First-principles data

Task: estimate the r2SCAN meta-GGA result for Au substituting for W in CaWO4 [I41/a] (1 in 8).
Answer: total spin moment m_s of the cell 3 μ_B and maximum local spin moment 0.625 μ_B